Simulation summary

gas-phase ion-pair formation e⁻ + IrCp(chd) → IrCp⁻ + chd⁺ + e⁻, chd: 1,3-cyclohexadiene
functional: ωB97M-V//ωB97X-D3(BJ)
remark: not checked against measurements
thermochemical onset at 0 K: 11.60 eV

bare C54 TiSi2(001) surface, reaction Ru(tmm)(CO)3 → Ru(tmm)(CO)2* + CO* (Ru(tmm)(CO)3 = tricarbonyl(trimethylenemethane)ruthenium) at a full inhibitor layer of butylphosphonic acid (bound by BuPO3H2 → PC4H10O3* + H*; 3.8 per nm²), less one molecule per cell,, 1.57 nm² surface unit cell, gas-phase pressure of 10 Pa
functional: transition-state theory on r2SCAN+rVV10
remark: not checked against measurements; a surface atom is drawn up, over an unknown barrier; from a constrained structure, not a true saddle; the slab has a lower form; with estimated vibrations
log10 of the frequency factor for reaction of the adsorbed molecule in s⁻¹ at 250 °C: 11.4
log10 of the first-order rate constant for reaction of the adsorbed species, in s⁻¹, at 250 °C: -4.5

a-HfO2 (6.7 OH/nm²), reaction O-[C3H9Si]* + HfCp2Me2 → O-Hf(C5H5)2Me* + [C3H9Si]Me (HfCp2Me2 = bis(cyclopentadienyl)dimethylhafnium) at a full inhibitor layer of (dimethylamino)trimethylsilane (bound by SiMe3(NMe2) + H* → SiC3H9* + C2H7N; 2.5 per nm²), 1.19 nm² surface unit cell, gas-phase pressure of 10 Pa
functional: transition-state theory on optB88-vdW//r2SCAN+rVV10
remark: not checked against measurements; from a constrained structure, not a true saddle; one patch of a glass that a learned potential made; with estimated vibrations
log10 of the first-order rate constant for reaction of the adsorbed species, in s⁻¹, at 250 °C: -24.7

hawleyite (cadmium sulfide), Si_{i} center
functional: hybrid DFT (HSE06)
remark: the guest may have taken a host atom's site
distance between Si and its nearest neighbor S in the +4 charge state: 2.16 Å
distance between Si and its nearest neighbor S in the +2 charge state: 2.20 Å

scission of surface-bound RuCl2(CO)2 into surface-bound RuCl2(CO) and CO on Ru(0001) predosed with O to 9.8 atoms/nm², simulation cell of 1.02 nm² in the surface plane
functional: r2SCAN+rVV10//rev-vdW-DF2
remark: this method puts whole depositions too far uphill; the layer rearranges into a higher form than its reference, and a lower one may exist
ΔE_rxn (species adsorbed separately): -0.37 eV

surface-bound Zn(C2H5)(hfacac) on Ir(111), hfac: hexafluoroacetylacetonate
functional: optB88-vdW//rev-vdW-DF2
remark: the same calculation in rev-vdW-DF2 missed its lab check; some starts fell apart, so it may be short-lived
E_ads (negative if bound): -2.60 eV
E_form (ref. Zn(s), CH4(g), H2O(g), HF(g), H2(g)): 8.35 eV

trigonal ditantalum nitride in P-3m1, randomly distributed substitutional Cl on N sites, 6.1 defects per 100 lattice sites, i.e. 18% of the N sublattice
functional: r2SCAN on PBEsol geometries
remark: many defects may have changed form on relaxing; not fully relaxed
DOS at EF: 0.44 states/(eV atom)

tin in place of an titanium atom in amorphous TiN, mean of the per-site values
functional: DFT (r2SCAN)
remark: a learned potential made the glass
Bader charge of Sn: 1.23 e
volume of the Bader basin of Sn: 16.0 Å³
μ(Sn): 0.0 Bohr magnetons
distance from Sn to its nearest neighbor: 2.12 Å

amorphous In-Ga-Zn oxide (In:Ga:Zn = 2:2:1), O atom (bonded to 1 In, 1 Ga and 1 Zn; 2.09 Å from the defect) at interstitial H (charge -1; as a hydroxyl; nearest metals Ga at 2.7 Å, Zn at 2.7 Å, In at 2.9 Å, In at 2.9 Å and In at 3.1 Å)
functional: LAK on r2SCAN geometries
remark: such values missed their lab check; a learned potential made the glass; metals trap two of the electrons, and in HSE06 such forms are almost never as stable as charge +1
C_Q (e²qQ/h) of ¹⁷O: 4.40 MHz

free-standing (011) slab of polar orthorhombic (Pca21) ZrO2 with 12 cation layers, bare slab, polar direction along c, face labels follow the polarization of the bulk-truncated structure
functional: one-shot HSE06 on r2SCAN+rVV10 orbitals and geometries
remark: not checked against measurements; the film left that phase as it relaxed, and what it became depends on the search; the k-mesh can miss a band edge
ionization potential (IP) on the positive-polarization side: 6.92 eV
ionization energy of the negative polar surface: 6.93 eV
electron affinity χ of the positively poled surface: 1.61 eV
electron affinity (negative polarization face): 1.62 eV
calculated bandgap (counting any surface states): 5.3 eV

layered hexagonal (held flat) Al0.67Sc0.33N with Ga on 8.33% of the cation sites, clamped to the wurtzite phase's (0001) plane at 0% biaxial strain, one quasi-random Al28Sc16Ga4N48 cell
functional: DFT (LDA)
remark: not checked against measurements
unit-cell parameter a: 3.248 Å
c-axis length: 4.448 Å

clean Mo(110), ordered monolayer of the sulfonic acid C12H26O3S (R-SO3H → RSO3* + ½ H2, R = dodecyl), coverage 4.77 molecules nm⁻², 1 per surface cell
functional: rev-vdW-DF2
remark: this kind of calculation missed its lab check; such tilts were far too large
cant angle of the chains from the surface normal: 33 degrees

Ta2O5 (amorphous), reaction Ta-O + H2O → Ta-OH + H-O of one molecule with one Ta-O bond, for one 1.85 Å Ta–O bond chosen for its low-energy transition state, attacked Ta coordinated by 5 O, leaving O by 2 Ta, Ta–O–Ta angle 134°
functional: r2SCAN+rVV10
remark: a learned potential made the glass; other bonds change too; the attacked bond doesn't fully break
ΔZPE of reaction (vs. free molecule + bare glass): 0.11 eV

amorphous InGaZnO_x (In/Ga/Zn molar ratio 10/1/1), In atom (bonded to 5 O; 2.57 Å from the defect) at interstitial H (charge +1; as a hydroxyl; nearest metals In at 2.5 Å, In at 2.6 Å, Zn at 2.8 Å, In at 3.1 Å and Ga at 3.3 Å)
functional: DFT (r2SCAN)
remark: not checked against measurements; a learned potential made the glass; without the cell's charged background, about 0.2 eV higher per unit of positive charge; with the core hole its sign may differ
initial-state In 1s core-level binding energy shift relative to the In average in the defect-free film: 0.51 eV
initial-state ΔBE(In 1s) vs. the same atom without the defect: 0.34 eV

N in place of O at the 180° domain wall on (010) in polar orthorhombic (Pca21) HfO2, with the tetragonal pattern kept and the polar layers in register, charge -1, defect at (0.25, 0.75, 0.25) of the non-polar parent's cell, 3-fold O site, one defect per 106 Å² of wall
functional: r2SCAN+rVV10
remark: not checked against measurements; uncorrected for its images' field, which can attract the wall
defect-to-DW binding energy (positive means attraction): 0.125 eV
magnitude of the defect energy difference between the two domains: 0.002 eV

dissociation of adsorbed NH3 into adsorbed NH2 and H on N-precovered Rh(111) (6.0 N atoms per nm²), simulation cell of 1.01 nm² in the surface plane
functional: optB88-vdW//rev-vdW-DF2
remark: not checked against measurements; the layer rearranges into a lower form than its reference; the layer has a lower arrangement that the search missed
ΔE_rxn (species adsorbed separately): 0.81 eV

a Ga dangling bond (backed by two As and one O) near the interface of Al2O3 on cation-terminated In0.5Ga0.5As(001), 0.5 Å into the In0.5Ga0.5As from interface 2, the lower cation-terminated (001) face of In0.5Ga0.5As against Al2O3, total charge 0, reaction: Ga• + H2 → Ga-H + H
functional: RPBE
remark: one path at one site in one model; the released atom ends up bonded, not free; no saddle lies above both ends; not checked against measurements
energy at the top of the minimum-energy path relative to the unreacted neutral dangling bond and isolated H2: 1.40 eV

gas-phase dissociative ionization e⁻ + Co(acac)3 → Co(acac)2⁺ + acac + 2 e⁻, acac: acetylacetonato
functional: r2SCAN-D4//ωB97X-D3(BJ)
remark: not checked against measurements
thermochemical onset at 0 K: 9.45 eV

wurtzite Al0.67Sc0.33N with Ga on 16.7% of the cation sites, (0001) film at 0% biaxial strain, one quasi-random Al24Sc16Ga8N48 cell
functional: r2SCAN+rVV10
remark: not checked against measurements
unit-cell parameter a: 3.270 Å
c-axis length: 5.049 Å

adsorbed Cp layer on the Si-terminated TaSi2(10-12) surface, simulation cell of 2.04 nm² in the surface plane
functional: optB88-vdW//rev-vdW-DF2
remark: not checked against measurements; a forced packing, past saturation
integral formation energy per adsorbate at 5.9 nm⁻², CH4(g)/H2(g) references: 6.26 eV

zinc-blende GaP in F-43m, interstitial Ga, in its lowest form at each charge
functional: DFT (r2SCAN)
remark: not checked against measurements
(+/2+) charge transition level above the VBM: 0.31 eV
pressure coefficient of the (+2/+1) transition level relative to the valence band maximum: -20 meV/GPa
pressure coefficient of the energy separation from the (+2/+1) level up to the CBM: 1 meV/GPa

bimolecular gas-phase exchange TaBr5 + SiH2Cl2 → TaHBr4 + SiHBrCl2
functional: PBE0-D3(BJ)//ωB97X-D3(BJ)
remark: not checked against measurements
298 K reaction enthalpy: 26.1 kJ mol⁻¹

amorphous WO3 with 4.1 OH/nm² (model of the native oxide on W), H2 adsorbed, lateral cell area: 1.46 nm²
functional: ωB97M-V//r2SCAN+rVV10
remark: not checked against measurements; one patch of a glass that a learned potential made
non-dissociative adsorption energy (negative if bound): -0.10 eV

O/NiAl(110) with 17.3 O atoms nm⁻² adsorbed on the originally clean surface, reaction H2O(g) → O(surface) + H2(g), lateral cell area of 0.92 nm²
functional: rev-vdW-DF2//r2SCAN+rVV10
remark: r2SCAN+rVV10 missed its lab check; a rebuilt layer, which a real surface needn't reach; r2SCAN+rVV10's magnetism here may be an artefact
mean energy change of the reaction on going from zero to this coverage: -1.64 eV